- Nb$_{3}$Se$_{7}$TeW [No. 156]: GFN1-xTB (tight binding) (remark: without LO-TO splitting) highest phonon wavenumber at q = 0 (without LO–TO splitting) 301 cm-1
- VSe2O6 [P21/c]: r²SCAN largest local spin magnetic moment μ$_{spin}$ 1.000 Bohr magnetons
- tin molybdenum telluride SnMoTe$_{4}$ [No. 10]: r2SCAN+rVV10 formation energy per atom -0.10 eV atom⁻¹
- rhombohedral GaLaO$_{3}$, initial space group R3c: SevenNet-l3i5 (machine-learned potential) total energy with respect to the R-3c structure 0.00 meV atom⁻¹
- In2Ga3P5 [R3m]: LDA electron band mass 0.09 m₀
- copper tin oxide CuSnO$_{2}$ [No. 129]: LDA mean density of states in a window of roughly ±0.2 eV centred on E$_{F}$ 0.386 states/eV per atom
- tantalum vanadium oxide Ta$_{3}$VO$_{10}$ [No. 6]: GGA-PBE calculated smallest direct gap 1.536 eV
- AsIn$_{2}$P [No. 31], [010], [001] shear strain component = +1.5%: r²SCAN avg. NN distance r$_{NN}$ 2.579 Å, d$_{min}$(In–first shell) 2.555 Å, maximum first-shell bond length around indium 2.643 Å
- 2H-CSi [No. 186], initialized in the wurtzite phase: GGA-PBE (remark: doubtful: it includes the strain energy of another functional's geometry) total energy with respect to the P3m1 structure 3.91 meV atom⁻¹
- ScAl3O6 [Cm], +3.6% biaxial strain in the (100) plane: r²SCAN volume per atom 10.6 Å³ per atom
- InAl2GaO6 [R3]: GGA-PBEsol cell parameter a 5.031 Å, c-axis length 13.42 Å, crystal density 5.663 g/cm3, avg. NN distance r$_{NN}$ 1.922 Å
- cadmium zinc tin oxide CdZnSn$_{2}$O$_{6}$ [No. 146]: WC formation energy per atom -1.62 eV atom⁻¹
- CoAl intermetallic [No. 198]: PET-MAD-S 1.6 (machine-learned potential) lowest zone-centre optic mode frequency (negative when imaginary) 167.6 cm-1
- hafnium tungsten oxide HfWO$_{5}$ [No. 26]: GGA-PBEsol formation energy per atom -2.49 eV atom⁻¹
- MoO$_{6}$Te [No. 99]: GGA-PBE B$_{0}$ 159 GPa
- titanium vanadium oxide TiVO$_{4}$ [No. 119], F$_{222}$ before optimization: SCAN (remark: doubtful: it includes the strain energy of another functional's geometry) formation energy per atom -3.01 eV atom⁻¹